DFT results

- VPd5Zn (No. 123): r2SCAN shortest Pd–Zn distance 2.53 angstrom, nearest-neighbour Pd–Pd distance 2.71 angstrom, shortest V–Pd distance 2.71 angstrom
- La2Ag2Si3 (Cmcm): r2SCAN nearest-neighbour Si–Si distance 2.37 angstrom, shortest Ag–Si distance 2.61 angstrom, shortest La–Ag distance 3.17 angstrom, shortest La–Si distance 3.18 angstrom
- Tl2Sc2TeS6 (No. 12): r2SCAN+rVV10 shortest Sc–S distance 2.59 angstrom, shortest Te–S distance 2.64 angstrom, shortest Tl–S distance 3.14 angstrom
- EuScIn6 (No. 123): r2SCAN nearest-neighbour In–In distance 3.18 angstrom, shortest Sc–In distance 3.18 angstrom, shortest Eu–In distance 3.25 angstrom
- Ca2MnTaO6 (No. 2): r2SCAN+U shortest Mn–O distance 1.92 angstrom, shortest Ta–O distance 1.96 angstrom, shortest Ca–O distance 2.32 angstrom
- Ca4PdZn3 (No. 25): r2SCAN shortest Pd–Zn distance 2.58 angstrom, nearest-neighbour Zn–Zn distance 2.59 angstrom, shortest Ca–Pd distance 3.04 angstrom, shortest Ca–Zn distance 3.07 angstrom
- LaZnSn (No. 187): r2SCAN shortest Zn–Sn distance 2.62 angstrom, shortest La–Zn distance 3.16 angstrom, shortest La–Sn distance 3.34 angstrom
- HfZr5N4 (No. 12): r2SCAN shortest Hf–N distance 2.23 angstrom, shortest Zr–N distance 2.25 angstrom
- Sr6Bi2AsN (P21/c): r2SCAN+rVV10 shortest Sr–N distance 2.62 angstrom, shortest Sr–As distance 2.97 angstrom, shortest Sr–Bi distance 3.40 angstrom
- Ti3NbMn2 (No. 123): r2SCAN shortest Ti–Mn distance 2.55 angstrom, shortest Ti–Nb distance 2.91 angstrom
- NaLaUS4 (No. 74): r2SCAN+rVV10 shortest U–S distance 2.69 angstrom, shortest Na–S distance 2.76 angstrom, shortest La–S distance 2.87 angstrom
- C6H7K2NO9S (No. 2): r2SCAN+rVV10 shortest K–O distance 2.66 angstrom